First-principles data

r²SCAN run on tetragonal BMg2Pd2Pt4 [#139] finished: calculated band gap = 0.00 eV
HSE12 run on tetragonal CuInSn(101) [#131], 3.6 Å film finished: calculated band gap = 0.00 eV